With SevenNet-l3i5 (machine-learned potential), we obtain for RuTaO4 in No. 109 an arithmetic mean of the Voigt and Reuss shear moduli of 72.10 GPa, an E_VRH of 196.5 GPa, an elastic constant C11 of 459.2 GPa, an elastic constant C12 of 86.06 GPa, an elastic constant C13 of 188.4 GPa and an elastic constant C33 of 312.9 GPa.
With PET-OMAD-S (machine-learned potential), we obtain for CsLiS in No. 129 an arithmetic mean of the Voigt and Reuss shear moduli of 15.82 GPa, an E_VRH of 38.19 GPa, an elastic constant C11 of 46.65 GPa, an elastic constant C12 of 12.38 GPa, an elastic constant C13 of 14.34 GPa and an elastic constant C33 of 26.34 GPa.
Calculations on Te4Bi3AsSe2 in No. 8 with PET-OMat-S+D3(BJ) (machine-learned potential) yield an arithmetic mean of the Voigt and Reuss shear moduli of 19.95 GPa, an E_VRH of 50.15 GPa and a ν (Hill average) of 0.257.
With PET-MAD-S 1.6+D3(BJ) (machine-learned potential), we obtain for Cs2SN2 in No. 166 an arithmetic mean of the Voigt and Reuss shear moduli of 9.44 GPa, an E_VRH of 23.76 GPa, an elastic constant C11 of 29.89 GPa, an elastic constant C12 of 10.47 GPa, an elastic constant C13 of 7.84 GPa and an elastic constant C33 of 35.42 GPa.
With PET-OMAD-S+D3(BJ) (machine-learned potential), we obtain for AlInSbBi in No. 25 an arithmetic mean of the Voigt and Reuss shear moduli of 20.39 GPa, an E_VRH of 53.40 GPa, a ν (Hill average) of 0.309, a polycrystalline longitudinal elastic wave velocity v_l of 3.473 km/s, a polycrystalline shear wave velocity of 1.824 km/s and a Debye temperature from elastic wave velocities of 191.3 K.
Calculations on Ca2SnF8 in No. 12 with GGA-PBEsol yield an arithmetic mean of the Voigt and Reuss shear moduli of 26.94 GPa, an E_VRH of 70.88 GPa, a ν (Hill average) of 0.316, a polycrystalline longitudinal elastic wave velocity v_l of 5.110 km/s and a polycrystalline shear wave velocity of 2.653 km/s.
With SevenNet-l3i5 (machine-learned potential), we obtain for Ti3Ir2CoAl3 in No. 189 an arithmetic mean of the Voigt and Reuss shear moduli of 51.73 GPa, an E_VRH of 143.0 GPa, an elastic constant C11 of 299.0 GPa, an elastic constant C12 of 198.3 GPa, an elastic constant C13 of 157.0 GPa and an elastic constant C33 of 229.2 GPa.
Calculations on Na2MoO2S2 in No. 15 with SevenNet-l3i5 (machine-learned potential) yield an arithmetic mean of the Voigt and Reuss shear moduli of 8.75 GPa, an E_VRH of 22.91 GPa, a ν (Hill average) of 0.310, a polycrystalline longitudinal elastic wave velocity v_l of 3.565 km/s, a polycrystalline shear wave velocity of 1.871 km/s and a Debye temperature from elastic wave velocities of 220.4 K.
Calculations on Pb2FeO2F2 in No. 139 with HSE yield an arithmetic mean of the Voigt and Reuss shear moduli of 33.72 GPa, an E_VRH of 90.85 GPa, an elastic constant C11 of 151.2 GPa, an elastic constant C12 of 109.9 GPa, an elastic constant C13 of 61.07 GPa and an elastic constant C33 of 138.2 GPa.
With PET-OMat-S (machine-learned potential), we obtain for Ti3VC3N in No. 160 an arithmetic mean of the Voigt and Reuss shear moduli of 174.1 GPa, an E_VRH of 426.6 GPa, an elastic constant C11 of 482.1 GPa, an elastic constant C12 of 139.9 GPa, an elastic constant C13 of 154.7 GPa and an elastic constant C33 of 468.8 GPa.
Calculations on Mg2LaCu in No. 216 with MACE-MPA-0 (machine-learned potential) yield an arithmetic mean of the Voigt and Reuss shear moduli of 16.08 GPa, an E_VRH of 43.08 GPa, an elastic constant C11 of 68.05 GPa, an elastic constant C12 of 33.26 GPa, an elastic constant C44 of 15.25 GPa and a ν (Hill average) of 0.340.
With MACE-MPA-0 (machine-learned potential), we obtain for ordered CdS0.6Se0.2Te0.2 in No. 160 an arithmetic mean of the Voigt and Reuss shear moduli of 13.62 GPa, an E_VRH of 37.00 GPa, an elastic constant C11 of 65.65 GPa, an elastic constant C12 of 33.19 GPa, an elastic constant C13 of 29.66 GPa and an elastic constant C33 of 74.50 GPa.
With MACE-MPA-0 (machine-learned potential), we obtain for CrW2Ni9 in No. 164 an arithmetic mean of the Voigt and Reuss shear moduli of 75.11 GPa, an E_VRH of 200.1 GPa, a highest zone-center phonon frequency of the computed cell of 235.2 cm⁻¹, an E_mix (ref. CrNi3 and WNi3, both Pm-3m) of -26.98 meV/atom, a ν (Hill average) of 0.332 and a polycrystalline longitudinal elastic wave velocity v_l of 5.189 km/s.
With SevenNet-0+D3(BJ) (machine-learned potential), we obtain for ordered AuAlSe1.5Te0.5 in No. 5 (remark: doubtful: it relaxed to a cell whose proportions differ from the given one's by over 8%) an arithmetic mean of the Voigt and Reuss shear moduli of 12.99 GPa, an E_VRH of 35.99 GPa, a ν (Hill average) of 0.385, a polycrystalline longitudinal elastic wave velocity v_l of 3.147 km/s, a polycrystalline shear wave velocity of 1.360 km/s and a Debye temperature from elastic wave velocities of 158.6 K.
With PET-OMat-S (machine-learned potential), we obtain for Ta6AgAu3 in No. 38 an arithmetic mean of the Voigt and Reuss shear moduli of 62.70 GPa, an E_VRH of 168.4 GPa, a highest zone-center phonon frequency of the computed cell of 176.6 cm⁻¹, an E_mix (ref. Ta3Au2 and Ta3Ag2, both I4/mmm) of -2.930 meV/atom, a ν (Hill average) of 0.343 and a polycrystalline longitudinal elastic wave velocity v_l of 3.974 km/s.
Calculations on MgDyAlPb2 in P3m1 with PET-OMat-S (machine-learned potential) yield an arithmetic mean of the Voigt and Reuss shear moduli of 20.18 GPa, an E_VRH of 53.02 GPa, an elastic constant C11 of 76.72 GPa, an elastic constant C12 of 33.60 GPa, an elastic constant C13 of 32.36 GPa and an elastic constant C33 of 76.68 GPa.
With MACE-MPA-0 (machine-learned potential), we obtain for Ca3IrAl3Si2 in No. 189 an arithmetic mean of the Voigt and Reuss shear moduli of 51.04 GPa, an E_VRH of 126.1 GPa, an elastic constant C11 of 123.0 GPa, an elastic constant C12 of 41.24 GPa, an elastic constant C13 of 59.16 GPa and an elastic constant C33 of 160.6 GPa.
Calculations on V6Mo3AlZn2 in No. 71 with MACE-MPA-0 (machine-learned potential) yield an arithmetic mean of the Voigt and Reuss shear moduli of 61.59 GPa, an E_VRH of 165.2 GPa, a highest zone-center phonon frequency of the computed cell of 304.3 cm⁻¹, an E_mix (ref. V2MoAl and V2MoZn, both Fm-3m) of -1.568 meV/atom, a ν (Hill average) of 0.341 and a polycrystalline longitudinal elastic wave velocity v_l of 5.856 km/s.
With MACE-MPA-0 (machine-learned potential), we obtain for Ni2AuSn2 in P3m1 an arithmetic mean of the Voigt and Reuss shear moduli of 42.87 GPa, an E_VRH of 114.6 GPa, an elastic constant C11 of 174.1 GPa, an elastic constant C12 of 101.4 GPa, an elastic constant C13 of 70.66 GPa and an elastic constant C33 of 215.0 GPa.
Calculations on ordered W0.375Mo0.625 in No. 115 with GGA-PBEsol yield an arithmetic mean of the Voigt and Reuss shear moduli of 141.7 GPa, an E_VRH of 367.1 GPa, an elastic constant C11 of 480.8 GPa, an elastic constant C12 of 227.0 GPa, an elastic constant C13 of 185.1 GPa and an elastic constant C33 of 529.1 GPa.
Calculations on HfPtS3Se in Cm with rVV10 yield an arithmetic mean of the Voigt and Reuss shear moduli of 20.55 GPa, an E_VRH of 52.18 GPa and a ν (Hill average) of 0.270.
Calculations on ordered Ti0.5Hf0.5Ga0.5Al0.5 in No. 47 with MACE-MPA-0 (machine-learned potential) yield an arithmetic mean of the Voigt and Reuss shear moduli of 69.35 GPa, an E_VRH of 174.1 GPa, a ν (Hill average) of 0.255, a polycrystalline longitudinal elastic wave velocity v_l of 5.176 km/s, a polycrystalline shear wave velocity of 2.969 km/s and a Debye temperature from elastic wave velocities of 381.5 K.
With PET-OMat-S (machine-learned potential), we obtain for MnReGa2Si2 in No. 74 an arithmetic mean of the Voigt and Reuss shear moduli of 116.8 GPa, an E_VRH of 284.6 GPa, a highest zone-center phonon frequency of the computed cell of 430.8 cm⁻¹, an E_mix (ref. ReGaSi and MnGaSi, both P4/nmm) of 25.85 meV/atom, a ν (Hill average) of 0.218 and a polycrystalline longitudinal elastic wave velocity v_l of 5.978 km/s.
Calculations on VPd in No. 51 with MACE-MPA-0 (machine-learned potential) yield an arithmetic mean of the Voigt and Reuss shear moduli of 47.52 GPa, an E_VRH of 129.2 GPa, a ν (Hill average) of 0.360, a polycrystalline longitudinal elastic wave velocity v_l of 4.867 km/s, a polycrystalline shear wave velocity of 2.278 km/s and a Debye temperature from elastic wave velocities of 314.8 K.